Calculated properties

PW91 gives Co3Ni5Ge5Si3 (Pm, No. 6) a density of states within about 0.4 eV of the Fermi level of 0.376 states/eV per atom.

PW91 gives BaLaAuSi3 (Amm2) a density of states within about 0.4 eV of the Fermi level of 0.497 states/eV per atom.

r²SCAN predicts that a P_{Ge} center in Sn2CGe (P-4m2, No. 115) (1-in-8 replacement) has a density of states within about 0.4 eV of the Fermi level of 0.135 states/eV per atom.

r²SCAN gives ordered W0.5Mo0.5C (Pmm2, No. 25) a density of states within about 0.4 eV of the Fermi level of 0.174 states/eV per atom.